Task: estimate the r2SCAN result for Rb₂TlSbO₃ [P2₁3].
Answer: net spin moment 0.00 μB per atom

Q: What does r2SCAN+rVV10 give for Nb₃SbTe₃ [P6₃/m]?
A: The net spin moment is 0.00 μB per atom.